Crystal, Symmetry, System, Functional, Result
TlMnPuCl6, P-31c, -, HSE06, maximum absolute site-projected moment within Pu spheres 4.71 Bohr magnetons; maximum absolute site-projected moment within Mn spheres 4.50 Bohr magnetons
Mn, I-43m, -, r2SCAN, magnetization 0.30 T; spin polarisation at the Fermi level 13 %
Rh₂ErB₂C, I4/mmm, -, r2SCAN, Er 5d electron count per atom (filled states) 1.7; barycentre of the filled part of the Er 5d band referenced to the Fermi energy -3.35 eV; Rh 4d electron count per atom (filled states) 8.2; barycentre of the filled part of the Rh 4d band referenced to the Fermi energy -2.75 eV; B 2p electron count per atom (filled states) 2.4; barycentre of the filled part of the B 2p band referenced to the Fermi energy -4.65 eV
Cu₂GeTe₃, P1, -, r2SCAN+rVV10, mean atomic volume 26.4 Å^3/atom
Ba3Zn4Ge4, Immm, -, r2SCAN, elastic stiffness C44 33.8 GPa; elastic stiffness C55 43.7 GPa; elastic stiffness C66 35.9 GPa
Ga₄Ti₂Y, I4/mmm, -, r2SCAN, σ_abs/V for a small spherical nanoparticle in water at λ = 400–700 nm 14 μm²/μm³; σ_abs/V for a small spherical nanoparticle in water at λ = 700–1350 nm 5.4 μm²/μm³
FeTe2O5, Pna21, -, r2SCAN+U, elastic stiffness C11 90.8 GPa; elastic stiffness C12 43.1 GPa; elastic stiffness C13 56.1 GPa; elastic stiffness C22 110 GPa; elastic stiffness C23 40.7 GPa; elastic stiffness C33 95.3 GPa
Nb₄HfSb₄, I4/m, Sb-121 Mossbauer data, r2SCAN, chemical isomer shift of antimony with respect to InSb 0.52 mm/s; quadrupolar coupling constant at the Sb nucleus 6.20 mm/s; EFG Vzz (Sb) -14.1 ×10²¹ V/m²; antimony electric field gradient (EFG) asymmetry parameter 0.07